{"compound": "tetragonal rutile VO₂", "system": "(110)-oriented surface, 12.8 Å film", "method": "vdW-DF2", "electronic density of states near the Fermi level (within about 0.2 eV) [states/eV per atom]": 0.339, "DOS spin polarization near EF [%]": 99.81, "largest atomic spin magnetic moment [μ_B]": 1.227}
{"compound": "ordered In₀.₂₅Ga₀.₅Al₀.₂₅As", "space_group": "Amm2, orthorhombic", "system": "Zn_Al, 1 in 4", "method": "HSE06", "remark": "doubtful: it includes the strain energy of another functional's geometry", "substitutional energy [eV]": 1.30}
{"compound": "TaIrSi", "space_group": "Pnma, orthorhombic", "system": "Sb_Si, 1 in 8", "method": "vdW-DF3-opt1", "electronic density of states near the Fermi level (within about 0.4 eV) [states/eV per atom]": 0.370}
{"compound": "Co₅Pd₂", "space_group": "C2/m, monoclinic", "system": "(100)-oriented surface, 8.4 Å film", "method": "HSE06", "electronic density of states near the Fermi level (within about 0.2 eV) [states/eV per atom]": 0.258, "DOS spin polarization near EF [%]": -12.41}
{"compound": "BaGa₃Si", "space_group": "I4mm, tetragonal", "system": "Si_Ga⁰ (4-fold site), 45-atom cell", "method": "BEEF-vdW", "electronic density of states near the Fermi level (within about 0.4 eV) [states/eV per atom]": 0.302}
{"compound": "wurtz-stannite Cu₂HgSiS₄", "system": "Ga_Hg, 1 in 4", "method": "HSE06", "remark": "doubtful: it includes the strain energy of another functional's geometry", "substitutional energy [eV]": 0.35}
{"compound": "CoIn2", "space_group": "Fddd", "system": "(100) surface, 6.4 Å film", "method": "PBEsol", "vacuum work function [eV]": 4.14}
{"compound": "Sr2CaPd3Sb4", "space_group": "P-4m2", "system": "neutral Sr vacancy, 30-atom cell, from the pure elements", "method": "SOGGA11", "remark": "doubtful: it includes the strain energy of another functional's geometry", "formation enthalpy [eV]": 3.78}
{"compound": "Rh₂S₃", "space_group": "Pbcn, orthorhombic", "system": "P_S (site 1 of 2), 1 in 24", "method": "r2SCAN+rVV10", "substitutional energy [eV]": 0.70}
{"compound": "TaSe2", "space_group": "P-6m2", "system": "C substituting for Se (site 1 of 4), 1 in 32", "method": "rev-vdW-DF2", "remark": "doubtful: it includes the strain energy of another functional's geometry", "substitutional energy [eV]": 2.32}
{"compound": "RuIr2Co2", "space_group": "R-3m", "system": "(10-11) surface, 9.1 Å film", "method": "r2SCAN", "specific surface energy [J m-2]": 2.71}
{"compound": "InAl5Sb6", "space_group": "Pm", "system": "Pb substituting for Al (site 3 of 5), 1 in 10", "method": "PBEsol", "calculated energy of the lowest unoccupied state relative to the highest occupied state [eV]": 0.000}